Calculated properties

Within r2SCAN + Kubo-Greenwood on PBEsol geometries, randomly placed Rh atoms on Ta sites in Ta (Im-3m) (12.0 per 100 lattice sites, atoms at rest, averaged over directions) is found to have a ρ0 of 34.7 μΩ-cm and a residual electrical resistivity normalized by defect concentration of 2.9 μΩ cm per % of sites.
An ordered monolayer of the thiol C11H24OS (R-SH → RS* + ½ H2, R = 11-hydroxyundecyl) on unmodified gold (111) (grafting density 4.58 molecules/nm², 1 per simulation cell) was studied in rev-vdW-DF2 (remark: this kind of calculation missed its lab check; without the metal adatoms that real thiolates bind; such tilts were far too large; without the herringbone reconstruction), where its inclination of the molecular tails to the surface normal equals 39 °.
Within r²SCAN, S on N's site at the perfect basal screw dislocation in AlN (P63mc) (Burgers vector 1/3⟨11-20⟩, line along ⟨11-20⟩, core structure: shuffle set, in the middle of a six-membered ring, one defect per 12.4 Å of line) is found to have a distance between sulfur and its closest atom in the bulk, charge +1 of 2.21 angstrom and a Löwdin partial charge of S in the bulk for the +1 charge state of -0.24 e.
Te on O's site in monoclinic ZrO2 (P21/c) (charge -1, spin 1/2, on the O site with 3 Zr at a mean 2.09 Å, about C1 symmetry, nucleus: O with 4 Zr at 2.11 to 2.28 Å, 2.11 Å from the atom with the most spin) was studied in PBEsol on HSE06 geometries, where its isotropic hyperfine parameter a for ¹⁷O equals 2.55 MHz, its uniaxial hyperfine constant b of the oxygen-17 nucleus (A∥ = a + 2b) equals -5.57 MHz, its ¹⁷O quadrupole coupling constant equals -0.47 MHz and its local spin population from Voronoi analysis equals 0.064 electrons.
The reaction Si-H* + GaMe3 → Si-Me* + GaHMe2 (ligand's swap with surface hydrogen) on H:Si(100)-2×1 with both atoms of every dimer singly terminated (A_cell = 1.18 nm²) was studied in rev-vdW-DF2//r2SCAN+rVV10 (remark: not checked against measurements), where its reaction barrier with respect to the adsorbed initial state equals 1.06 eV, its transition-state energy relative to the separated reactants equals 0.62 eV, its reverse barrier from the adsorbed products equals 1.11 eV and its overall barrier height including desorption, max(Ej − Ei) over all states i and later states j equals 1.06 eV.
sulfur substituting for silicon with added hydrogen close to the interface between SiO2 and Si(001) (4.0 Å from interface 1 on the Si side) was studied in TASK (remark: one site in one model; the same calculation in HSE06 missed its lab check), where its Fermi energy relative to the Si VBM at which charge states +1 and 0 are equally stable equals 0.94 eV.
The complex formed by N replacing O and Al replacing Y in cubic yttrium(III) oxide (Ia-3, no. 206) (charge 0, spin 1/2, on the Y site with 6 O at a mean 2.28 Å, about C1 symmetry, nucleus: O with 1 Al at 1.85 Å and 3 Y at 2.33 to 2.41 Å, 2.9 Å from the atom with the most spin) was studied in PBEsol on HSE06 geometries, where its isotropic hyperfine parameter a for ¹⁷O equals -4.31 MHz, its uniaxial hyperfine constant b of the oxygen-17 nucleus (A∥ = a + 2b) equals -4.20 MHz, its ¹⁷O quadrupole coupling constant equals -1.45 MHz and its local spin population from Voronoi analysis equals 0.025 electrons.
Within rev-vdW-DF2, the band of the antisymmetric Si-C stretch of CH3 bonded to Ru and Si (one mode per cell) at the reacting site before the step SiMe3* → SiMe2* + Me* (earlier: SiMe3(NMe2) dissociates at its bond to NMe2) on Ru(0001) (clean) (1.0 nm² per periodic cell) (remark: not checked against measurements) is found to have an absolute IR intensity A per cell (E-field perpendicular to the surface) of 0.0 km/mol.
gaseous MoCl3(PMe3)2 (name: trichlorobis(trimethylphosphine)molybdenum) was studied in G0W0@ωB97X-D3(BJ)//ωB97X-D3(BJ) (remark: not checked against measurements), where its ionisation energy of occupied level 19, counted from the highest, degenerate levels grouped equals 12.8 eV, its ionisation energy of occupied level 20, counted from the highest, degenerate levels grouped equals 14.3 eV, its ionisation energy of occupied level 21, counted from the highest, degenerate levels grouped equals 14.8 eV, its ionisation energy of occupied level 22, counted from the highest, degenerate levels grouped equals 15.4 eV, its ionisation energy of occupied level 23, counted from the highest, degenerate levels grouped equals 15.8 eV and its ionisation energy of occupied level 24, counted from the highest, degenerate levels grouped equals 16.2 eV.
Within ωB97M-V//ωB97X-D3(BJ), gaseous In(NH2)(NHtBu)2 (name: amidobis(tert-butylamido)indium) is found to have a N(2p) character of the hole left by vertical ionisation of 83 %, a C(2p) character of the hole left by vertical ionisation of 9 % and an RMS radius of the vertically ionized orbital of 1.8 angstrom.
The band of the O-H stretch of OH bonded to two Hf (2 modes per cell) at the reacting site after the step O-H* + O-HfCl3* → (O)2HfCl2* + HCl (earlier: HfCl4 binds at O-H and loses Cl as HCl) on a-HfO2 with 6.7 surface OH sites per nm² (1.2 nm² per periodic cell) was studied in GGA-PBEsol (remark: not checked against measurements; one small patch, and a learned potential made the glass; the product may have lower forms), where its absolute IR intensity A per cell (E-field perpendicular to the surface) equals 34 km/mol.
Within RPBE ΔSCF on r2SCAN+rVV10 geometries, a C atom (bonded to 2 H, N and C; one of 4 alike) of intact adsorbed Hf(NEtMe)4 on Cu(111) (clean surface) (at a coverage of 0.67/nm²) (remark: its lab check passed, but had no case like this) is found to have a C 1s core-level binding energy (CLBE, Fermi-level reference, aligned to one measured peak) of 285.58 eV.
Within GGA-PBEsol, a (110) superlattice of perovskite CaTiO3 and CaHfO3 (1 and 1 cation planes in turn, stress-free, space group P21/c, pseudocubic axes a ≤ b) (remark: the same calculation in PBEsol on the r2SCAN+rVV10 structure missed its lab check) is found to have an electronic contribution to the permittivity along a of 5.09, a relative permittivity at optical frequencies for E ∥ b of 5.03 and an optical permittivity ε∞ along c of 4.76.
Within HSE06 ΔSCF on r2SCAN+rVV10 geometries, a C atom (bonded to 2 H, N and C; one of 4 alike) of intact adsorbed Hf(NEtMe)4 on amorphous Al2O3 surface with OH at an areal density of 7.2 nm⁻² (at a coverage of 0.45/nm²) (remark: not checked against measurements; one small patch, and a learned potential made the glass; the surface is metastable, as it has a lower form; at best metastable, as a reacted form is lower) is found to have a C 1s chemical shift referenced to the carbon atom bonded to 2 H, N and C in the free tetrakis(ethylmethylamido)hafnium molecule of -0.20 eV.
Within r2SCAN+rVV10, HfO2 in the tetragonal P42/nmc structure with Sc replacing 6.25% of the cations, charge-balanced by vacancies on 1.56% of the O sites (epitaxially strained to the (111) plane of the polar phase at -1% biaxial strain, in its own lowest-energy orientation, single Hf30Sc2O63 SQS) (remark: the tetragonal cell is distorted, and is tetragonal only on average) is found to have a mean of the two in-plane normal stresses (positive in tension) of 0.7 GPa.
Within r2SCAN+rVV10//rev-vdW-DF2, the reaction Al(CH3)2Cl* → Al(CH3)Cl* + CH3* on Al-terminated γ-TiAl(110) precovered with 17.5 F per nm² (1.37 nm² cell) (remark: the same calculation in rev-vdW-DF2 missed its lab check on clean surfaces' barriers; the surface itself rearranges; the layer has a lower arrangement that the search missed; the barrier may be too high, as the path starts above the reactants' lowest state; the search may have missed a lower arrangement of the layer; may include a further rebuilding of the surface; DFT didn't follow the whole path; the slab's lower magnetic state isn't used) is found to have an activation energy from the adsorbed reactant of 1.17 eV.
Within r2SCAN+rVV10, a gain peak (mostly the rock of CH3 bonded to N) in the infrared difference spectrum (after less before, reacting groups only, field normal to the surface, 20 cm-1 line width) of the step SiMe3(NMe2) → SiMe3* + NMe2* on bare β-Si3N4(0001) (1.5 nm² cell) (remark: not checked against measurements; the product may have lower forms) is found to have a gain in integrated IR intensity per cell, taken as that of one line of matching height of 20 km/mol.
Within optB86b-vdW, a bilayer of GaSe-type Ga2SeTe (Te-Ga-Ga-Se from the bottom) on SnSe2 in AbC AbbA stacking (stacking notation starts at the bottom, capitals mark anions, common in-plane lattice imposed on the layers) (remark: not checked against measurements; rough, as the gap is nearly or fully closed; sensitive to the choice of valence shells) is found to have a spacing of the atomic planes bounding the van der Waals gap of 3.142 angstrom.
An O atom (bonded to 4 In; 2.53 Å from the defect) at an O vacancy holding two H (charge 0; as two H on metals; the missing O was bonded to 3 In; nearest metals In at 2.0 Å, In at 2.3 Å, In at 2.5 Å, Zn at 2.9 Å and In at 3.4 Å) in amorphous In-Zn-O with In:Zn = 5:1 was studied in r²SCAN (remark: not checked against measurements; a learned potential made the glass; with the core hole its sign may differ), where its initial-state contribution to the O 1s binding energy shift from the average over O atoms in the defect-free film equals 0.01 eV and its O 1s BE shift (initial state only, same atom, defective minus pristine) equals -0.47 eV.
an O vacancy holding one H in amorphous In-Ga-Mg oxide (In:Ga:Mg = 1:1:1) (12 sampled sites that can trap electrons, Fermi level at the conduction band minimum) was studied in r²SCAN (remark: a learned potential made the glass; not checked against measurements), where its proportion of sites with a stable charge of +1 equals 100 %.
Within r²SCAN, fluorine interstitial (F_i) in amorphous In-Zn oxide with In:Zn = 2:1 (averaged over sites) (remark: a learned potential made the glass; not checked against measurements; a lower hop is often missed; one hop doesn't show how mobile it is) is found to have a lowest single-hop migration barrier of F, charge -1 of 0.96 eV.
The complex formed by a Ga-site vacancy and Be replacing Ga in gallium(III) nitride (GaN) (lowest-energy structure taken separately for each charge) was studied in DD-r2SCAN (remark: the spin is unsure; not checked against measurements), where its charge-state transition level (1-/2-) referenced to the VBM equals 2.03 eV, its pressure coefficient of the (-1/-2) transition level relative to the valence band maximum equals 1 meV/GPa and its pressure coefficient of the (-1/-2) transition level relative to the conduction band, as depth below the CBM equals 36 meV/GPa.
A Ga atom (bonded to 5 O at 1.83 to 2.25 Å) in amorphous Ga2O3 (a-Ga2O3) (quenched structure 5, no defects) was studied in r²SCAN (remark: such values missed their lab check; a learned potential made the glass), where its nuclear quadrupole coupling constant C_Q of ⁷¹Ga equals -19.6 MHz and its EFG asymmetry parameter η equals 0.25.
the aqueous cleavage of the Ge-O bond of Ge(GeH3)(OH)2-OGeH3 (a cluster model of germanium's native oxide) by water (3 further explicit waters, in pure water, associative path) was studied in ωB97M-V/C-PCM//B3LYP-D4 (remark: this method missed its lab check; in ωB97M-V/SMD it lies below a neighboring minimum, so is no barrier from that side), where its ΔG_TS2 relative to the free reactants (Ge-O breaking, T = 25 °C) equals 30.9 kJ mol⁻¹.
the aqueous-phase conversion of [Co(SO4)(H2O)5]⁺ to [Co(SO4)(OH)(H2O)4] with release of H⁺ (ligand, in any protonation state: sulfate) was studied in ωB97M-V/SMD//B3LYP-D4 with no outer waters and a literature proton hydration energy (remark: this method missed its lab check; the method's mean absolute error on like measurements is 4.1 log units), where its negative base-10 logarithm of the acid dissociation constant at 25 °C equals -2.7 and its ΔrG⦵(25 °C) equals -15.4 kJ mol⁻¹.
Within GGA-PBEsol, perovskite GdScO3 ((110) film at 0% biaxial strain, space group P-1) (remark: not checked against measurements) is found to have a lowest optical phonon frequency at q = 0 (20-atom cell, no non-analytic correction) of 80 cm⁻¹ and a frequency of the highest zone-center optical mode (20 atoms per cell, no LO/TO splitting) of 664 cm⁻¹.
Within r²SCAN, an In atom (bonded to 6 O; 2.85 Å from the defect) at interstitial H (charge -1; as a hydroxyl; nearest metals Ga at 2.4 Å, In at 2.7 Å, In at 2.7 Å, In at 2.9 Å and In at 3.1 Å) in amorphous In-Ga-Zn oxide (In:Ga:Zn = 4:1:1) (remark: not checked against measurements; a learned potential made the glass; metals trap two of the electrons, and in HSE06 such forms are almost never as stable as charge +1; includes a lasting rearrangement of the glass; without the cell's charged background, about 0.2 eV higher per unit of positive charge; with the core hole its sign may differ) is found to have an initial-state contribution to the In 1s binding energy shift from the average over In atoms in the defect-free film of 0.29 eV and an In 1s BE shift (initial state only, same atom, defective minus pristine) of 0.04 eV.
Ru replacing Ga in gallium(III) phosphide (GaP) (charge -1, spin 1, about C3v symmetry, nucleus: P with 4 Ga at 2.36 to 2.38 Å, 5.98 Å from the atom with the most spin, mean of 3 alike) was studied in r2SCAN on HSE06 geometries (remark: the ground state is unsure), where its local spin population from Voronoi analysis equals 0.008 electrons.
An O atom (bonded to 3 Ga; 2.84 Å from the defect) at an O vacancy holding one H (charge -1; as H on metal; the missing O was bonded to 2 In and 2 Ga; nearest metals In at 1.6 Å, In at 2.1 Å, Ga at 2.2 Å, Ga at 2.3 Å and Zn at 3.4 Å) in amorphous oxide with a metal composition of In:Ga:Zn = 2:3:1 was studied in r²SCAN (remark: such values missed their lab check; a learned potential made the glass; metals trap two of the electrons, and in HSE06 such forms are almost never as stable as charge +1), where its ¹⁷O C_Q equals 5.66 MHz and its EFG asymmetry parameter η equals 0.24.
Within RPBE on rescaled r2SCAN geometries, the F-O pair (F off-centre on a vacant Ru site and interstitial O) in RuAl (Pm-3m) (CsCl type structure, 108-site supercell, 4.54 Å apart, sharing no host neighbours, F beside 2 Al, O beside 2 Al and 4 Ru) (remark: not checked against measurements; may include binding to the vacancy beside F; may not be converged with the k-mesh) is found to have a binding energy Eb (positive values indicate an attractive interaction) of 0.012 eV.
Within ωB97M-V//r2SCAN+rVV10, the ligand transfer F* + Al(CH3)3 → CH3* + AlF(CH3)2, which hands CH3 to the added Zn atom (originally bonded to 5 F) on ZnF2(110) with one added ZnF2 unit (1.65 nm² cell) (remark: not checked against measurements; a surface atom is also pulled from its site) is found to have a ΔEr from isolated reactants to desorbed products of -0.81 eV, an E(adsorbed products) − E(separated reactants) of -2.90 eV and an E_des of the gaseous product of 2.09 eV.
the conversion of HF and SiF3(CH2Cl) to CH3Cl and SiF4 in an aqueous medium (undissociated species, c = 1 mol/L, pure H2O as implicit solvent only) was studied in ωB97M-V/C-PCM//B3LYP-D4 (remark: checked against only a few measurements), where its ΔG_rxn at 25 °C equals -127.8 kJ mol⁻¹.